At the rigid-ion Morse (force field) level, TiSi₃O₈ (R-3m) (R3m order with 12% unlike pairs) shows an E_rel (reference: R3m ordering, 50% unlike pairs) of 22.53 meV/atom.